Calculated properties

r2SCAN+D3(BJ) gives I2 Nb1 S1 in C2 (lattice parameters set to NbSBr2 values) a computed bandgap of 0.84 eV.
OFR2 gives Ag5 Pt3 in Cmmm a computed bandgap of 0.00 eV.
PBEsol gives La3 O1 Zn1 in Pm-3m a computed bandgap of 0.00 eV.
HSEsol gives Ga2 Np1 in Fd-3m a computed bandgap of 0.00 eV.